Task: estimate the DFT-PBEsol result for Ba2ZnTeO6 in Fm-3m, no. 225.
Answer: polycrystalline longitudinal sound velocity 5.512 km s⁻¹, shear sound speed (polycrystalline) 2.946 km s⁻¹ and θD from elastic constants 411.5 K

Q: What does vdW-DF-cx give for LaLuO3 in I4/mcm?
A: The cell volume per atom is 14.4 Å³/atom.

Task: estimate the r2SCAN+rVV10 result for a sheet of NbWS2Se2 (biaxial strain ε∥ = +1.5%) (remark: doubtful).
Answer: WF 5.95 eV

Q: What does optB86b-vdW give for In2PSb in R3m, no. 160 (remark: doubtful: it includes the strain energy of another functional's geometry)?
A: The ΔHf is -0.06 eV atom⁻¹.